DFT results

## TiSn3S8 in R-3m
PW91 results
elastic stiffness coefficient c13: 20.17 GPa
elastic stiffness coefficient c33: 84.13 GPa
elastic stiffness coefficient c44: 23.35 GPa
Voigt-Reuss-Hill Poisson ratio ν_VRH: 0.245
polycrystalline longitudinal elastic wave velocity vl: 4.225 km s⁻¹
transverse elastic wave velocity in the polycrystal: 2.456 km s⁻¹

## RuH3 in #167, pressure: 8 GPa
GGA-PBE results
volume per atom: 5.9 A^3/atom

## rosiaite-type calcium metaantimonate
HSE06@PBE results
calculated E_gap: 4.64 eV
measured: band gap = 3.6 eV (layered structure)

## Zn2NCl in #160, (0001) in-plane biaxial strain of +2%
PET-OMat-S+D3(BJ) (machine-learned potential) results
volume per atom: 17.0 A^3/atom